We ran LDA on ScMnCu4 in F-43m and found that its largest atomic moment is 3.54 μB, its magnetisation is 0.62 T, its size of the spin polarisation at Fermi level is 43 % and its lead of parallel spins over the best other order is 7 meV per magnetic atom.
We ran r2SCAN on Na8GdGa6Ge5O24(CH4)(BH4) in P2 (remark: the magnetic order is undecided) and found that its largest atomic moment is 6.80 μB.
We ran r2SCAN on LiMn3Nb8O16 in P2 (remark: the magnetic order is undecided) and found that its largest atomic moment is 4.17 μB, its magnetisation is 0.52 T, its size of the spin polarisation at Fermi level is 12 % and its lead of parallel spins over the best other order is -0.3 meV per magnetic atom.
We ran r2SCAN on Cs2Zr6TiTa2C6Bi4 in R-3 (remark: the magnetic order is undecided) and found that its largest atomic moment is 0.05 μB, its magnetisation is 0.02 T and its size of the spin polarisation at Fermi level is 5 %.